Computed values

compound; symmetry; case; functional; remark; result
hydroxylated alpha-Al₂O₃ (0001) surface with 15.3 bridging OH groups per square nanometre; -; "reaction O-H* + Ni(iPr-amd)2 → O-Ni(iPr-amd)* + HiPr-amd (first ligand exchange; iPr-amd = N,N'-diisopropylacetamidinato), 1.37 nm² surface cell"; r2SCAN+rVV10; crowded by its periodic images; "H-N distance at the transition state (a bond that the reaction forms) 1.26 Å; Ni-O distance at the transition state (a bond that the reaction forms) 2.75 Å; O-H distance at the transition state (a bond that the reaction breaks) 1.28 Å; Ni-N distance at the transition state (a bond that the reaction breaks, shorter of two) 1.99 Å; Ni-N distance at the transition state (a bond that the reaction breaks, longer of two) 3.09 Å; lower bound on the transition state's imaginary frequency 956 cm-1"
interstitial H near the pseudomorphic Al₀.₅Ga₀.₅N/GaN(0001) interface; -; 2.4 Å into the Al0.5Ga0.5N from interface 1, the Ga face, (0001), of GaN against Al0.5Ga0.5N, bonded to 1 N at charge +1, bonded to 1 Al + 2 Ga at charge -1; HISS; "one site in one model; the same calculation in HSE06 missed its lab check"; effective correlation energy U (charge 0) -1.90 eV
uncovered TiN(100); -; "band of the Ti-O stretch of O bonded to Mo and Ti (mixed with the Mo-O stretch of O bonded to Mo and Ti; the higher in wavenumber of 2 such; one mode per cell) at the reacting site after the step MoO2Cl2 → MoO2Cl* + Cl*, cell area 1.2 nm²"; rev-vdW-DF2; the product may have lower forms; mean length of the stretching bonds 1.967 Å
wurtzite GaN; P63mc; Al on Ga's site next to Ca on Ga's site, charge +1, spin 1, about C1 symmetry; PBEsol on HSE06 geometries; -; "net spin on all the Al atoms 0.00 electrons; net spin on all the Ca atoms 0.06 electrons; net spin on all the Ga atoms 0.00 electrons; net spin on all the N atoms 1.94 electrons"
(101) surface of α-cristobalite SiO₂ with 4.9 Q³ silanols per nm²; -; "reaction O-NbF4* + H2O → O-NbF3(OH)* + HF (co-reactant's ligand exchange; following O-H* + NbF5 → O-NbF4* + HF; the grafted Nb is bonded to one O and one OH of the surface), 1.63 nm² supercell"; transition-state theory on RPBE//r2SCAN+rVV10; "r2SCAN+rVV10 missed its lab check on barriers; the products lie above the transition state"; "log10 of the rate of crossing the barrier in s⁻¹ (from the gas at 1 Torr, per free site, 200 °C) -1.3; log10 of the rate of crossing the barrier in s⁻¹ (from the gas at 1 Torr, per free site, 300 °C) -0.8; log10 of the rate of crossing the barrier in s⁻¹ (from the gas at 1 Torr, per free site, 400 °C) -0.4; log10 of the rate constant of crossing the barrier in s⁻¹ (from the adsorbed state, 100 °C) 3.2; log10 of the rate constant of crossing the barrier in s⁻¹ (from the adsorbed state, 200 °C) 5.1; log10 of the rate constant of crossing the barrier in s⁻¹ (from the adsorbed state, 300 °C) 6.3"
B diffusion along the Σ3 (112)[1-10] symmetric tilt grain boundary in fcc Rh; -; -; RPBE; the same calculation in r2SCAN missed its lab check; "activation energy including any defect formation (along [1-10]) 0.99 eV; activation energy including any defect formation (along [11-1]) 2.49 eV; activation energy in the easiest direction minus the bulk's -1.05 eV; activation energy in the easiest direction minus the bulk's, plus the segregation energy -2.00 eV"
OH-covered monoclinic HfO₂(1̄11) (2.3 terminal OH nm⁻², 2.3 bridging OH nm⁻²); -; "band of the Hf-O stretch of O bonded to Hf and Ta (mixed with the antisymmetric Hf-O stretch of O bonded to three Hf and Ta; one mode per cell) at the reacting site after the step O-H* + TaCl5 → O-TaCl4* + HCl, cell area 1.3 nm²"; r2SCAN+rVV10; "not checked against measurements; the product may have lower forms"; infrared intensity (per cell, field normal to the surface) 2.6 km/mol
3C-SiC; F-43m; B on C's site next to B on C's site, 3C polytype, charge -1, spin 1/2, about C2v symmetry, nucleus: Si with 3 C at 1.89 to 1.91 Å and 1 B at 1.96 Å, 1.96 Å from the atom with the most spin, mean of 2 alike; r2SCAN on HSE06 geometries; -; net spin on the atom (in its Voronoi cell) 0.061 electrons
Ir(CH2CHCHCH2)Cp adsorbed on Ir(211) precovered with 7.7 O per nm²; -; surface cell area 1.82 nm²; RPBE//rev-vdW-DF2; the same calculation in rev-vdW-DF2 missed its lab check on clean surfaces; "formation energy (against Ir(CH2CHCHCH2)Cp(g)) 0.57 eV; change in adsorption energy from the clean surface (positive if weaker) 2.41 eV"
gaseous ZrH3; -; name: zirconium trihydride; binary-encounter-Bethe (BEB) theory on G0W0 levels//ωB97X-D3(BJ); not checked against measurements; "total electron-impact ionization cross section at 50 eV 7.29 Å²; total electron-impact ionization cross section at 70 eV 7.23 Å²; total electron-impact ionization cross section at 100 eV 6.70 Å²; total electron-impact ionization cross section at 200 eV 5.01 Å²; total electron-impact ionization cross section at 500 eV 2.82 Å²; total electron-impact ionization cross section at 1000 eV 1.69 Å²"
silicon vacancy close to the Si(001)/HfO₂ interface; -; 8.5 Å into the Si from interface 2, the lower (001) face of Si against HfO2, at a site bonded to 4 Si, Fermi level at the VBM of Si, against Si; HSE06; "one site in one model; a nearby site is lower; a lower state of another sort isn't counted; not checked against measurements"; "formation energy (charge +2) 4.09 eV; formation energy (charge +1) 3.86 eV; formation energy (charge -2) 5.83 eV"
amorphous indium gallium zinc oxide with an atomic ratio of In:Ga:Zn = 3:1:1; -; "In atom (bonded to 6 O; 3.57 Å from the defect) at an O vacancy holding one H (charge +1; as H on metal; the missing O was bonded to 2 In, 1 Ga and 1 Zn; nearest metals Ga at 1.7 Å, In at 2.2 Å, In at 2.3 Å, Zn at 2.7 Å and Ga at 3.2 Å)"; LAK on r2SCAN geometries; "such values missed their lab check, which had only other elements; a learned potential made the glass; includes a lasting rearrangement of the glass; the sign means little, as η is near 1"; quadrupole coupling C_Q of ¹¹⁵In -288 MHz
added fluorine atom in amorphous Ta₂N; -; averaged over the simulated samples, no tunneling contribution; RPBE + harmonic transition-state theory on rescaled r2SCAN geometries and vibrations; "not checked against measurements; a cell of the glass isn't fully settled; the settled glass's own saddles weren't calculated, which makes the barrier unsure; a most stable site has a host atom moved to another place, and a lower one may have been missed; a site's energy may be too low, if the glass itself settled; for H in metallic glasses such barriers are mostly above the measured ones; a learned potential made the glass; may be off by several orders of magnitude"; "log10 of the diffusivity in m²/s (25 °C) -54.4; log10 of the diffusivity in m²/s (100 °C) -44.9; log10 of the diffusivity in m²/s (400 °C) -27.9"
hafnium silicate; No. 141; Al incorporated on the Si sublattice adjacent to a vacancy on the O sublattice, charge 0, spin 1/2, about Cs symmetry, nucleus: O with 1 Al at 1.72 Å and 2 Hf at 2.11 to 2.13 Å, 1.72 Å from the atom with the most spin; r2SCAN on HSE06 geometries; -; net spin on the atom (in its Voronoi cell) 0.056 electrons
ruthenium aluminide; No. 221; Ti_Al + C_i defect complex, CsCl prototype, 108-site supercell, pair distance 4.52 Å, 1 common host neighbour, C coordinated by 2 Al and 4 Ru; RPBE on rescaled r2SCAN geometries; not checked against measurements; binding energy (positive if they attract) -0.023 eV
surface reaction SiH₃Cl_ad → SiH₃_ad + Cl_ad on Si-terminated TaSi₂(101̄2) in the presence of 7.9 coadsorbed Br per nm²; -; surface cell area 1.53 nm²; RPBE//rev-vdW-DF2; "the surface itself rearranges; an adsorbed state may be short-lived; the layer has a lower arrangement that the search missed; the layer rearranges into a higher form than its reference, and a lower one may exist; may include a further rebuilding of the surface; the reactant is unbound in this method, so this means little"; activation barrier from the adsorbed reactant 2.81 eV
wurtzite AlN; P63mc; vanadium (V, which isn't a vacancy) on Al's site, charge +1, spin 1/2, about Cs symmetry, nucleus: Al with 4 N at 1.87 to 1.92 Å, 3.14 Å from the atom with the most spin, mean of 2 alike; DD-PBE0 on HSE06 geometries; sensitive to the k-mesh; "quadrupole coupling eQVzz/h of ²⁷Al 4.21 MHz; net spin on the atom (in its Voronoi cell) 0.003 electrons"
S vacancy with added F near the interface of amorphous HfO₂ on monolayer WS₂; -; d = 1.5 Å from interface 1 into ML WS₂; HSE06+D3(BJ); "one site in one model; its depth differs with its charge; this method missed its lab check"; isotropic W-183 hyperfine coupling of the atom with the most spin (charge state -2) -11.7 MHz
polar orthorhombic ZrO₂ (space group Pca2_1) with 3.12% of the cations replaced by Y and 1.56% of the anions replaced by H; -; unstressed, disorder represented by a single Zr₃₁YO₆₃H quasirandom cell; r²SCAN; -; "mean static permittivity (at fixed strain) 25.7; static permittivity along the long axis a (at fixed strain) 21.6; static permittivity along b (at fixed strain) 27.5; static permittivity along the polar axis c (at fixed strain) 27.9"
Mg-on-Ga substitution close to the Al₂O₃/GaN(0001) heterointerface; -; d = 6.2 Å into GaN, interface 1: Ga-polar GaN(0001)/Al₂O₃; HSE06; "one site in one model; this method missed its lab check"; transition level above valence band of GaN (0/-1) 0.09 eV
[Hf(C₆H₅O₃)(OH)₃(H₂O)] in water; -; "distorted octahedral, singlet, ligand bound by 1 carbonyl O and 1 phenolic O; ligand, in any protonation state: maltolate"; ωB97M-V/SMD//B3LYP-D4 with no outer waters; -; "Wiberg bond order from Hf to the ligand's phenolic O 0.53; Wiberg bond order from Hf to the ligand's carbonyl O 0.38; lowest Wiberg bond order from Hf to hydroxide 0.80; highest Wiberg bond order from Hf to hydroxide 0.84; Wiberg bond order from Hf to water 0.28"
orthorhombic Sb2Se3; Pnma; Cl on Se's site, on the 4c site with 3 Sb neighbours at a mean 2.76 Å; r2SCAN+rVV10; -; "distance from the Cl atom to its nearest neighbour, Sb (charge +1) 2.77 Å; displacement of the Cl atom from the lattice site (charge +1) 0.15 Å; distance from the Cl atom to its nearest neighbour, Sb (charge -1) 2.71 Å; displacement of the Cl atom from the lattice site (charge -1) 0.14 Å"
slab model of the tetragonal HfO₂ (101) surface (P42/nmc, free-standing, 6 cation layers); -; indices referred to a 3.6 × 3.6 × 5.2 Å cell, clean surfaces, 1 Be substituting for Hf and 1 O vacancy per 45 Å² surface cell, dopants in the top cation layer; r2SCAN+rVV10; "not checked against measurements; the doped film is only metastable"; "mean change on doping in the bond vectors of cation layer 1 (counted from the face near the dopants) 0.75 Å; mean change on doping in the bond vectors of cation layer 2 (counted from the face near the dopants) 0.23 Å; mean change on doping in the bond vectors of cation layer 3 (counted from the face near the dopants) 0.06 Å; mean change on doping in the bond vectors of cation layer 4 (counted from the face near the dopants) 0.02 Å; mean change on doping in the bond vectors of cation layer 5 (counted from the face near the dopants) 0.01 Å; mean change on doping in the bond vectors of cation layer 6 (counted from the face near the dopants) 0.01 Å"
silicon vacancy near the interface between SiO₂ and Si₀.₇₅Ge₀.₂₅(110) strained to the Si lattice; -; d_int = 4.7 Å in Si₀.₇₅Ge₀.₂₅ (interface #1), 1NN shell: 1 Ge, 3 Si; HISS; "one site in one model; one charge is only metastable; the same calculation in HSE06 missed its lab check"; transition level above valence band of Si0.75Ge0.25 (-1/-2) 1.20 eV